First-principles data

HSE gives CsRbK2Ca4Sb4 (I4mm) a calculated band gap of 2.08 eV.
r2SCAN+rVV10 gives Pb2SnTiO6 (Fm-3m) a cell volume per atom of 12.7 A^3/atom.
r²SCAN predicts that HgSnBi2 (Pmmn) has a lattice parameter a of 3.336 Å, a length of lattice vector b of 6.204 Å, a c-axis lattice parameter of 11.54 Å, a crystallographic density Dx of 10.26 g/cm³ and a mean nearest-neighbour distance of 3.103 Å.
PBEsol+DMFT predicts that PtNi (Pmmn) (+2% axial strain along [001] at fixed cross-section) has a maximum long-time d-shell magnetic moment in the paramagnetic phase of 0.367 μ_B, a maximum instantaneous local moment of a d shell of 1.063 μ_B and a mass enhancement m*/m of 1.768.
r²SCAN predicts that Mn3In2Si (Cmmm) (remark: doubtful: the cells may differ in a second way, such as a distortion that only some of them made, so their differences needn't come from the stated change) has a magnetic moment per atom of 1.52 μB per atom.
r2SCAN0 predicts that C14H10N4O4 (P-1) (-2.4% axial strain along [100] at fixed cross-section) has a calculated minimum vertical band gap of 5.174 eV.
OFR2 gives GdPt3Ge (P4mm) (keeping the ScPt3Ge lattice) a magnetic moment per atom of 1.40 μB per atom.
Stillinger-Weber (force field) predicts that Cd5ZnS2Te4 (Cm) has a lowest zone-center optical phonon frequency (negative if imaginary) of 51.10 cm^-1.